Calculations on Ti3GaN2 (space group P63/mmc) (at 5 GPa) with DFT-PBEsol yield a density of states within about 0.4 eV of the Fermi energy of 0.461 states/eV per atom.